Relaxed structures from a DFT study of a free-standing (101) film of 6 cation layers cut from tetragonal (P42/nmc) ZrO2; indexed on a 3.6 × 3.6 × 5.2 Å cell, bare, doped with 1 Zn for Zr and 1 O vacancy per 45 Å² cell

They can include metastable forms, forms that only their symmetry keeps from distorting, and reference structures, such as a clean host or a free molecule. Many lattices were held, and may come from another functional. Learned potentials proposed many of the starting structures, and made any amorphous part.

A film (47 O, 1 Zn and 23 Zr atoms), relaxed in r2SCAN+rVV10:
71
Lattice="7.1895 0 0 3.5947 6.3247 0 0 0 30.5" pbc="T T F"
O 3.64 0.209 7.013
O 7.222 0.211 7.017
O 5.39 3.707 7.219
O 8.986 3.706 7.22
Zr 3.602 4.655 7.836
Zr 7.196 4.656 7.838
Zr 1.762 1.401 7.955
Zr 5.359 1.394 7.952
O 3.58 2.28 8.522
O 7.176 2.284 8.521
O 5.41 5.848 8.77
O 9.002 5.843 8.775
O 3.61 4.436 9.922
O 7.194 4.437 9.926
O 1.786 1.654 10.181
O 5.382 1.655 10.177
Zr 7.177 2.549 10.778
Zr 3.584 2.55 10.774
Zr 5.389 5.676 10.829
Zr 8.982 5.679 10.829
O 3.593 0.228 11.409
O 7.184 0.223 11.407
O 5.394 3.782 11.68
O 8.991 3.786 11.675
O 7.184 2.349 12.867
O 3.593 2.356 12.867
O 5.393 5.928 13.163
O 8.984 5.927 13.18
Zr 3.589 0.481 13.754
Zr 7.191 0.476 13.756
Zr 5.394 3.627 13.758
Zr 8.999 3.636 13.756
O 3.608 4.484 14.355
O 7.192 4.466 14.356
O 1.796 1.753 14.628
O 5.374 1.758 14.658
O 3.522 0.275 15.82
O 7.199 0.31 15.82
O 9.008 3.883 16.1
O 5.401 3.906 16.175
Zr 1.822 1.591 16.681
Zr 5.441 1.632 16.733
Zr 7.23 4.74 16.706
Zr 3.592 4.753 16.75
O 3.607 2.39 17.322
O 7.247 2.473 17.317
O 8.985 6.053 17.54
O 5.289 6.078 17.675
O 3.32 4.472 18.782
O 7.243 4.648 18.786
O 5.491 1.838 19.052
O 1.799 1.914 19.325
Zr 9.046 5.849 19.593
Zr 5.536 6.02 19.711
Zr 3.726 2.68 19.803
Zr 7.184 2.797 19.769
O 3.739 0.507 20.202
O 7.209 0.239 20.435
O 5.336 4.089 20.386
O 8.724 4.177 20.861
O 6.63 2.406 21.696
O 3.713 2.683 21.871
O 5.616 6.097 21.971
Zn 3.667 0.772 22.427
Zr 5.447 4.063 22.488
Zr 7.362 0.645 22.574
O 5.385 0.039 22.775
Zr 9.015 3.972 22.865
O 1.455 2.017 23.39
O 3.74 4.848 23.364
O 7.126 4.359 23.487

A film (47 O, 1 Zn and 23 Zr atoms), relaxed in r2SCAN+rVV10:
71
Lattice="7.1895 0 0 3.5947 6.3247 0 0 0 30.5" pbc="T T F"
O 3.547 0.201 7.014
O 7.15 0.202 7.015
O 5.363 3.698 7.217
O 8.958 3.698 7.217
Zr 3.563 4.646 7.834
Zr 7.159 4.646 7.835
Zr 1.78 1.385 7.951
Zr 5.376 1.389 7.953
O 3.571 2.272 8.519
O 7.164 2.274 8.519
O 5.357 5.833 8.772
O 8.951 5.838 8.768
O 3.559 4.426 9.92
O 7.162 4.427 9.923
O 1.772 1.645 10.174
O 5.366 1.645 10.178
Zr 3.568 2.541 10.771
Zr 7.164 2.54 10.775
Zr 5.364 5.669 10.827
Zr 8.957 5.666 10.827
O 3.563 0.218 11.407
O 7.162 0.214 11.404
O 5.364 3.776 11.673
O 8.959 3.772 11.677
O 3.57 2.346 12.865
O 7.172 2.338 12.865
O 5.362 5.918 13.177
O 8.954 5.917 13.161
Zr 3.567 0.471 13.752
Zr 7.154 0.466 13.753
Zr 5.346 3.627 13.754
Zr 8.953 3.616 13.755
O 3.55 4.475 14.353
O 7.155 4.455 14.353
O 5.368 1.743 14.624
O 1.792 1.748 14.657
O 3.648 0.263 15.817
O 7.155 0.302 15.817
O 5.339 3.873 16.096
O 8.947 3.897 16.174
Zr 1.715 1.624 16.732
Zr 5.336 1.581 16.678
Zr 3.567 4.744 16.748
Zr 7.116 4.729 16.703
O 3.552 2.379 17.32
O 7.1 2.465 17.315
O 5.369 6.044 17.536
O 9.07 6.071 17.675
O 3.848 4.46 18.779
O 7.111 4.641 18.783
O 1.668 1.828 19.049
O 5.362 1.906 19.326
Zr 5.306 5.841 19.591
Zr 8.814 6.012 19.71
Zr 3.434 2.671 19.798
Zr 7.166 2.79 19.767
O 3.422 0.499 20.2
O 7.143 0.229 20.433
O 9.016 4.08 20.382
O 5.634 4.17 20.86
O 7.724 2.397 21.693
O 3.45 2.678 21.867
O 8.737 6.087 21.968
Zn 3.502 0.77 22.429
Zr 8.908 4.055 22.485
Zr 6.993 0.635 22.571
O 1.782 0.033 22.771
Zr 5.341 3.965 22.863
O 5.705 2.007 23.383
O 3.426 4.841 23.361
O 7.229 4.348 23.486

A film (47 O, 1 Zn and 23 Zr atoms), relaxed in r2SCAN+rVV10:
71
Lattice="7.1895 0 0 3.5947 6.3247 0 0 0 30.8" pbc="T T F"
O 6.679 6.03 7.01
O 7.179 0.269 7.115
O 9.179 3.547 7.234
O 5.397 3.486 7.622
Zr 1.931 1.103 7.907
Zr 7.408 4.413 7.979
Zr 3.601 4.639 8.013
Zr 5.718 1.445 8.215
O 8.987 5.749 8.723
O 3.661 1.676 8.797
O 7.492 2.315 8.776
O 4.98 5.913 9.164
O 3.175 4.026 9.934
O 7.184 4.553 10.022
O 5.685 1.469 10.318
O 1.85 1.577 10.942
Zr 9.112 5.565 10.879
Zr 3.822 2.348 10.957
Zr 7.324 2.662 11.049
Zr 5.624 5.759 11.147
O 3.891 0.273 11.697
O 5.411 3.737 11.671
O 3.637 5.965 11.811
O 8.573 3.985 12.112
O 6.764 2.02 12.939
O 3.591 2.539 13.012
O 5.665 5.805 13.331
Zr 5.502 3.57 13.853
O 9.021 5.918 13.927
Zr 0.225 0.351 13.976
Zr 3.703 0.656 14.053
Zr 9.205 3.775 14.118
O 1.804 1.76 14.673
O 3.868 4.589 14.681
O 7.219 3.985 14.789
O 4.969 2 15.111
O 3.168 0.042 15.946
O 7.177 0.525 16.014
O 9.239 3.832 16.312
Zr 1.897 1.599 16.84
O 5.42 3.948 16.924
Zr 7.403 4.683 16.965
Zr 5.577 1.796 17.118
Zr 3.682 4.973 17.064
O 7.446 2.597 17.657
O 8.973 6.102 17.674
O 3.601 2.038 17.779
O 1.363 0.024 18.103
O 3.145 4.391 18.969
O 7.202 4.836 19.024
O 5.632 1.863 19.309
Zr 9.069 5.927 19.822
O 1.797 1.993 19.968
Zr 3.793 2.71 20.065
Zr 7.236 2.988 20.079
Zr 5.583 6.163 20.065
O 3.831 0.608 20.524
O 5.321 4.176 20.609
O 7.173 0.119 20.804
O 8.584 4.383 21.187
O 6.591 2.463 21.935
O 3.706 2.807 22.135
O 5.642 6.172 22.263
Zn 3.65 0.912 22.768
Zr 5.418 4.144 22.752
Zr 7.322 0.719 22.864
O 5.359 0.186 23.21
Zr 8.979 4.072 23.163
O 1.472 2.101 23.627
O 3.724 4.941 23.639
O 7.084 4.383 23.79

A film (47 O, 1 Zn and 23 Zr atoms), relaxed in r2SCAN+rVV10:
71
Lattice="7.1895 0 0 3.5947 6.3247 0 0 0 30.4" pbc="T T F"
O 3.55 0.26 7.016
O 7.144 0.262 7.019
O 5.394 3.757 7.225
O 8.99 3.759 7.22
Zr 3.588 4.707 7.839
Zr 7.184 4.707 7.84
Zr 1.838 1.448 7.955
Zr 5.434 1.449 7.962
O 3.609 2.333 8.525
O 7.208 2.337 8.525
O 5.373 5.897 8.773
O 8.966 5.896 8.778
O 3.585 4.488 9.927
O 7.178 4.488 9.929
O 1.81 1.703 10.183
O 5.406 1.709 10.18
Zr 3.606 2.602 10.778
Zr 7.205 2.602 10.778
Zr 5.398 5.728 10.829
Zr 8.992 5.719 10.838
O 3.601 0.279 11.411
O 7.193 0.277 11.411
O 5.388 3.832 11.677
O 8.983 3.832 11.687
O 3.597 2.406 12.871
O 7.188 2.405 12.871
O 5.396 5.973 13.157
O 8.99 5.977 13.177
Zr 3.592 0.53 13.743
Zr 7.199 0.529 13.743
Zr 5.394 3.676 13.751
Zr 8.989 3.672 13.79
O 3.607 4.529 14.36
O 7.181 4.528 14.361
O 1.799 1.793 14.644
O 5.393 1.795 14.641
O 3.547 0.354 15.812
O 7.241 0.354 15.812
O 8.989 3.93 16.112
O 5.394 3.911 16.162
Zr 1.799 1.558 16.726
Zr 5.394 1.69 16.699
Zr 3.593 4.816 16.717
Zr 7.195 4.816 16.716
O 3.578 2.432 17.383
O 7.21 2.432 17.383
O 8.989 6.136 17.492
O 5.393 6.055 17.674
O 3.337 4.582 18.739
O 7.451 4.582 18.739
O 5.394 1.859 19.107
O 1.799 1.892 19.356
Zr 8.988 5.915 19.528
Zr 3.622 2.813 19.675
Zr 7.166 2.814 19.675
Zn 5.39 6.092 19.683
O 5.394 4.154 20.342
O 3.78 0.373 20.572
O 7.008 0.372 20.572
O 8.988 4.167 20.77
O 3.797 2.695 21.823
O 6.99 2.694 21.822
O 5.394 6.031 22.077
Zr 5.393 4.066 22.33
Zr 3.537 0.72 22.565
Zr 7.25 0.72 22.566
Zr 8.988 3.797 22.705
O 3.458 4.89 23.203
O 7.329 4.89 23.203
O 5.394 0.915 23.313
O 1.799 1.834 23.384

A film (47 O, 1 Zn and 23 Zr atoms), relaxed in r2SCAN+rVV10:
71
Lattice="7.1895 0 0 3.5947 6.3247 0 0 0 30.4" pbc="T T F"
O 3.588 0.235 7.02
O 7.202 0.234 7.019
O 5.386 3.729 7.22
O 8.98 3.734 7.22
Zr 3.59 4.678 7.838
Zr 7.185 4.678 7.838
Zr 1.783 1.41 7.958
Zr 5.377 1.426 7.956
O 3.586 2.308 8.523
O 7.178 2.306 8.523
O 5.389 5.862 8.78
O 8.985 5.87 8.769
O 3.587 4.459 9.927
O 7.191 4.459 9.926
O 1.788 1.677 10.178
O 5.383 1.674 10.179
Zr 3.586 2.573 10.775
Zr 7.18 2.573 10.775
Zr 5.384 5.689 10.839
Zr 8.979 5.697 10.825
O 3.586 0.248 11.409
O 7.182 0.249 11.409
O 5.387 3.801 11.684
O 8.981 3.8 11.675
O 3.587 2.375 12.869
O 7.185 2.375 12.869
O 5.384 5.946 13.174
O 8.979 5.941 13.155
Zr 3.594 0.499 13.741
Zr 7.176 0.499 13.741
Zr 8.979 3.645 13.749
Zr 5.384 3.641 13.788
O 3.577 4.497 14.359
O 7.192 4.497 14.358
O 1.79 1.764 14.638
O 5.384 1.761 14.641
O 3.636 0.322 15.81
O 7.132 0.322 15.81
O 5.384 3.898 16.109
O 8.979 3.879 16.159
Zr 5.384 1.525 16.724
Zr 1.789 1.658 16.697
Zr 3.59 4.784 16.713
Zr 7.177 4.784 16.714
O 3.605 2.4 17.38
O 7.163 2.4 17.381
O 5.383 6.104 17.489
O 8.977 6.022 17.671
O 3.845 4.55 18.736
O 6.921 4.55 18.737
O 1.789 1.827 19.104
O 5.383 1.859 19.353
Zr 5.382 5.883 19.525
Zr 3.561 2.782 19.672
Zr 7.206 2.781 19.672
Zn 8.971 6.059 19.681
O 8.977 4.121 20.339
O 3.402 0.34 20.569
O 7.364 0.341 20.57
O 5.382 4.134 20.767
O 3.384 2.662 21.82
O 7.38 2.662 21.82
O 8.977 5.999 22.073
Zr 8.977 4.034 22.327
Zr 3.644 0.688 22.563
Zr 7.12 0.688 22.562
Zr 5.382 3.765 22.702
O 3.723 4.857 23.2
O 7.042 4.858 23.2
O 1.788 0.883 23.31
O 5.382 1.802 23.381

A film (47 O, 1 Zn and 23 Zr atoms), relaxed in r2SCAN+rVV10:
71
Lattice="7.1895 0 0 3.5947 6.3247 0 0 0 30.3" pbc="T T F"
O 3.494 0.279 7.01
O 7.116 0.285 7.017
O 5.342 3.771 7.218
O 8.939 3.787 7.213
Zr 3.537 4.726 7.833
Zr 7.136 4.728 7.833
Zr 1.777 1.452 7.954
Zr 5.376 1.484 7.954
O 3.554 2.352 8.519
O 7.154 2.359 8.519
O 5.327 5.91 8.778
O 8.917 5.92 8.761
O 3.532 4.508 9.92
O 7.132 4.509 9.924
O 1.755 1.721 10.181
O 5.353 1.727 10.17
Zr 3.554 2.621 10.771
Zr 7.149 2.623 10.772
Zr 5.346 5.739 10.842
Zr 8.94 5.744 10.814
O 3.554 0.299 11.406
O 7.136 0.295 11.408
O 5.336 3.847 11.68
O 8.934 3.853 11.668
O 3.545 2.425 12.865
O 7.139 2.425 12.864
O 5.344 6.001 13.152
O 8.938 5.979 13.166
Zr 3.553 0.546 13.735
Zr 7.134 0.546 13.734
Zr 8.937 3.712 13.748
Zr 5.342 3.672 13.78
O 7.131 4.549 14.355
O 3.554 4.55 14.354
O 1.747 1.797 14.596
O 5.343 1.814 14.652
O 3.574 0.373 15.815
O 7.113 0.373 15.816
O 8.938 3.929 16.081
O 5.342 3.925 16.174
Zr 1.748 1.656 16.619
Zr 3.53 4.822 16.718
Zr 7.155 4.822 16.718
Zr 5.342 1.585 16.784
O 3.469 2.458 17.379
O 7.216 2.458 17.378
O 8.937 6.02 17.611
O 5.344 6.163 17.561
O 3.721 4.617 18.761
O 6.965 4.617 18.762
O 5.343 1.974 18.971
O 1.748 1.771 19.372
Zr 3.584 2.764 19.638
Zr 7.102 2.764 19.638
Zr 5.343 5.905 19.592
Zn 8.937 5.859 19.597
O 3.696 0.372 20.454
O 6.989 0.372 20.454
O 5.343 3.957 20.488
O 8.938 4.063 20.597
O 3.683 2.641 21.824
O 7.003 2.641 21.823
O 5.343 5.925 21.904
Zr 5.343 3.969 22.428
Zr 3.493 0.64 22.465
Zr 7.193 0.64 22.465
Zr 8.938 3.674 22.538
O 3.403 4.84 23.131
O 7.283 4.84 23.131
O 5.343 0.922 23.206
O 1.748 1.699 23.29

A film (47 O, 1 Zn and 23 Zr atoms), relaxed in r2SCAN+rVV10:
71
Lattice="7.1895 0 0 3.5947 6.3247 0 0 0 30.5" pbc="T T F"
O 3.566 1.065 6.988
O 9.102 3.735 7.245
O 5.248 3.772 7.225
O 7.204 0.463 7.287
Zr 7.179 4.555 7.925
Zr 3.583 4.858 7.937
Zr 1.884 1.593 8.001
Zr 5.272 1.584 8.038
O 7.155 2.663 8.545
O 5.676 5.875 8.619
O 8.681 5.885 8.591
O 3.606 2.619 8.989
O 3.568 5.195 10.033
O 7.201 4.595 10.132
O 5.641 1.427 10.219
O 1.529 1.451 10.21
Zr 5.487 5.694 10.745
Zr 8.882 5.703 10.825
Zr 7.182 2.654 10.859
Zr 3.551 2.537 11.053
O 3.55 0.457 11.343
O 5.249 3.745 11.542
O 9.113 3.679 11.609
O 7.02 2.114 12.725
O 9.118 6.158 12.829
O 5.251 6.037 12.861
O 3.832 2.273 13.063
Zr 3.537 0.354 13.72
Zr 5.395 3.526 13.815
Zn 9.026 3.586 13.842
Zr 7.189 0.43 13.949
O 7.222 4.523 13.952
O 3.584 4.554 14.358
O 1.78 1.639 14.617
O 5.607 1.702 14.782
O 3.678 0.203 15.766
O 7.275 0.249 16.012
O 5.463 3.942 16.019
O 8.987 3.804 16.201
Zr 1.821 1.553 16.692
Zr 3.602 4.629 16.689
Zr 5.446 1.479 16.809
Zr 7.231 4.716 16.819
O 3.663 2.397 17.284
O 7.201 2.434 17.358
O 8.981 5.945 17.653
O 5.577 6.008 17.659
O 3.678 4.547 18.792
O 7.262 4.534 18.88
O 1.844 1.805 19.097
O 5.429 1.76 19.111
Zr 7.233 2.633 19.684
Zr 3.635 2.668 19.694
Zr 5.428 5.781 19.716
Zr 9.019 5.781 19.758
O 3.624 0.352 20.342
O 7.231 0.35 20.327
O 5.444 3.891 20.585
O 9.102 3.902 20.604
O 7.283 2.494 21.735
O 3.689 2.475 21.753
O 5.42 6.038 22
O 9.022 6.063 21.993
Zr 3.58 0.587 22.558
Zr 7.191 0.627 22.571
Zr 5.455 3.679 22.672
Zr 9.062 3.676 22.686
O 3.646 4.62 23.305
O 7.25 4.634 23.289
O 1.906 1.792 23.502
O 5.55 1.811 23.512

A film (47 O, 1 Zn and 23 Zr atoms), relaxed in r2SCAN+rVV10:
71
Lattice="7.1895 0 0 3.5947 6.3247 0 0 0 30.5" pbc="T T F"
O 3.6 1.064 7.022
O 7.175 0.48 7.328
O 5.271 3.778 7.291
O 9.105 3.792 7.273
Zr 1.894 1.583 8.048
Zr 5.311 1.579 8.042
Zr 7.192 4.576 7.998
Zr 3.592 4.857 7.99
O 7.199 2.673 8.605
O 5.685 5.911 8.664
O 8.687 5.906 8.676
O 3.581 2.65 8.97
O 3.595 5.199 10.093
O 7.184 4.606 10.215
O 1.551 1.465 10.284
O 5.633 1.474 10.275
Zr 7.189 2.666 10.941
Zr 5.481 5.72 10.887
Zr 8.895 5.716 10.886
Zr 3.597 2.507 11.002
O 3.596 0.482 11.39
O 5.264 3.706 11.612
O 9.111 3.708 11.607
O 7.19 2.257 12.885
O 5.272 6.039 12.919
O 9.106 6.041 12.919
O 3.589 2.39 13.016
Zr 3.595 0.438 13.821
Zn 7.188 0.438 13.837
Zr 9.027 3.547 13.838
Zr 5.348 3.55 13.838
O 7.188 4.566 14.05
O 3.593 4.435 14.443
O 1.952 1.715 14.711
O 5.234 1.718 14.709
O 3.597 0.175 15.864
O 7.187 0.324 15.853
O 8.917 3.894 16.05
O 5.459 3.894 16.051
Zr 1.778 1.501 16.738
Zr 5.408 1.5 16.737
Zr 3.593 4.763 16.657
Zr 7.188 4.693 16.819
O 3.592 2.417 17.277
O 7.188 2.429 17.358
O 5.375 5.952 17.629
O 9.005 5.951 17.631
O 3.599 4.54 18.803
O 7.19 4.555 18.855
O 1.801 1.761 19.082
O 5.385 1.763 19.08
Zr 3.593 2.661 19.633
Zr 7.188 2.628 19.679
Zr 5.382 5.767 19.733
Zr 8.986 5.767 19.732
O 3.591 0.336 20.327
O 7.183 0.35 20.319
O 5.405 3.877 20.571
O 8.984 3.876 20.567
O 3.602 2.484 21.705
O 7.2 2.464 21.735
O 5.379 6.032 21.974
O 8.987 6.027 21.975
Zr 3.579 0.618 22.532
Zr 7.171 0.585 22.548
Zr 5.396 3.662 22.658
Zr 8.992 3.661 22.657
O 3.596 4.611 23.282
O 7.189 4.601 23.273
O 1.839 1.779 23.478
O 5.394 1.777 23.474

A film (47 O, 1 Zn and 23 Zr atoms), relaxed in r2SCAN+rVV10:
71
Lattice="7.1895 0 0 3.5947 6.3247 0 0 0 30.5" pbc="T T F"
O 7.198 1.092 7.022
O 3.602 0.508 7.327
O 5.52 3.813 7.283
O 8.875 3.812 7.283
Zr 1.718 1.609 8.045
Zr 5.491 1.61 8.046
Zr 3.603 4.604 7.998
Zr 7.198 4.886 7.991
O 3.603 2.701 8.605
O 5.103 5.936 8.67
O 9.291 5.936 8.669
O 7.198 2.678 8.971
O 7.197 5.227 10.094
O 3.603 4.634 10.215
O 2.05 1.497 10.28
O 5.156 1.498 10.28
Zr 3.603 2.694 10.941
Zr 5.31 5.746 10.887
Zr 9.085 5.746 10.888
Zr 7.197 2.535 11.003
O 7.197 0.51 11.39
O 5.526 3.735 11.611
O 8.868 3.735 11.61
O 3.603 2.285 12.886
O 5.519 6.068 12.92
O 8.875 6.068 12.919
O 7.197 2.417 13.017
Zn 3.601 0.468 13.838
Zr 7.197 0.466 13.823
Zr 5.442 3.576 13.839
Zr 8.952 3.576 13.839
O 3.602 4.594 14.051
O 7.197 4.462 14.444
O 1.649 1.744 14.711
O 5.557 1.744 14.711
O 7.199 0.202 15.865
O 3.603 0.351 15.854
O 5.332 3.922 16.051
O 9.063 3.921 16.051
Zr 1.823 1.527 16.739
Zr 5.382 1.528 16.739
Zr 7.197 4.791 16.658
Zr 3.603 4.721 16.821
O 7.197 2.444 17.278
O 3.602 2.456 17.36
O 5.419 5.978 17.631
O 8.978 5.979 17.631
O 7.201 4.567 18.804
O 3.604 4.582 18.856
O 1.799 1.789 19.082
O 5.405 1.788 19.082
Zr 7.196 2.687 19.634
Zr 3.602 2.655 19.68
Zr 5.401 5.794 19.733
Zr 8.986 5.793 19.733
O 3.599 0.377 20.319
O 7.194 0.362 20.329
O 5.397 3.903 20.569
O 9.007 3.903 20.571
O 3.612 2.49 21.736
O 7.205 2.511 21.706
O 5.402 6.054 21.976
O 8.984 6.056 21.976
Zr 3.589 0.611 22.549
Zr 7.185 0.644 22.533
Zr 5.404 3.687 22.658
Zr 8.997 3.688 22.659
O 3.603 4.627 23.274
O 7.198 4.637 23.283
O 1.803 1.803 23.475
O 5.436 1.805 23.478

A film (47 O, 1 Zn and 23 Zr atoms), relaxed in r2SCAN+rVV10:
71
Lattice="7.1895 0 0 3.5947 6.3247 0 0 0 30.7" pbc="T T F"
O 9.139 4.212 7.015
O 3.752 0.874 7.113
O 7.184 0.613 7.346
O 5.373 3.734 7.325
Zr 5.421 1.725 7.928
Zr 7.381 4.773 8.021
Zr 3.614 4.868 7.964
Zr 1.925 1.524 8.058
O 7.544 2.852 8.629
O 5.672 5.939 8.636
O 3.409 2.775 8.83
O 8.872 5.903 8.9
O 5.558 1.886 9.974
O 3.765 4.99 10.049
O 1.695 1.506 10.281
O 7.11 4.7 10.307
Zr 3.652 2.66 10.885
Zr 7.238 2.685 10.882
Zr 5.46 5.819 10.894
Zr 9.029 5.801 10.958
O 3.814 0.681 11.5
O 9.204 3.802 11.521
O 6.989 0.584 11.787
O 5.225 3.689 11.757
O 7.302 2.915 12.981
O 5.554 5.94 12.963
O 3.478 2.544 13.265
O 8.768 5.672 13.306
Zr 7.216 0.481 13.845
Zr 5.409 3.644 13.819
Zr 3.555 0.557 13.934
Zr 9.02 3.644 13.872
O 3.77 4.793 14.426
O 5.566 1.655 14.469
O 1.569 1.544 14.627
O 6.834 4.779 14.871
O 9.055 3.881 15.944
O 3.605 0.883 16.041
O 6.976 0.301 16.076
O 5.114 3.452 16.305
Zn 1.697 1.291 16.653
Zr 5.431 1.438 16.738
Zr 3.557 4.723 16.685
Zr 7.138 4.521 16.866
O 7.386 2.488 17.354
O 5.429 5.689 17.584
O 8.687 5.808 17.695
O 3.205 4.023 18.602
O 5.294 1.995 18.81
O 2.026 1.532 19.086
O 7.073 4.371 19.122
Zr 7.34 2.321 19.504
O 7.158 0.167 19.688
Zr 9.054 5.371 19.678
Zr 5.55 5.773 19.69
Zr 3.661 2.5 19.899
O 3.853 0.292 20.383
O 8.923 3.531 20.696
O 4.887 4.062 20.774
O 6.682 2.155 21.493
O 1.803 0.096 21.882
O 9.241 5.76 21.929
O 3.523 2.33 22.032
Zr 3.863 0.301 22.486
Zr 5.346 3.453 22.682
Zr 9.158 3.68 22.743
Zr 7.261 0.665 22.779
O 7.136 4.602 23.082
O 3.741 4.544 23.48
O 5.334 1.48 23.578
O 1.197 2.072 23.685
